Simulation summary

At the LDA level, AgFe₂SbTe₄ [I4̄2m] (remark: not the ground state; doubtful: it includes the strain energy of another functional's geometry) shows a formation energy per atom of 0.40 eV/atom.
According to PBEsol, ordered Zn₀.₂Cd₀.₈Se [I4̄] has an elastic stiffness coefficient c13 of 47.93 GPa, an elastic stiffness coefficient c33 of 68.51 GPa, an elastic stiffness coefficient c44 of 25.09 GPa, a Poisson's ratio νH in the Hill approximation of 0.355, a vL (polycrystal) of 3.731 km/s and a shear sound speed (polycrystalline) of 1.767 km/s.